Compound & Symmetry & Functional & Result \\
\hline
monoclinic CrPtRb$_{4}$Se$_{4}$ & P2$_{1}$ & GGA-PBE & maximum local moment m$_{max}$ 3.37 Bohr magnetons; magnetic polarization J 0.00 T; ferromagnetic stabilization energy relative to the lowest competing magnetic order -11 meV per magnetic atom \\
tetragonal AlAuS$_{2}$ & I$\bar{4}$2d & r²SCAN & formation enthalpy -0.71 eV/atom \\
hexagonal Ba$_{3}$AsN & P6$_{3}$/m & HSE & total magnetic moment per atom 0.00 Bohr magnetons per atom \\
rhombohedral Gd$_{2}$NBr$_{2}$ & R$\bar{3}$m & r2SCAN+rVV10 & formation enthalpy -1.94 eV/atom \\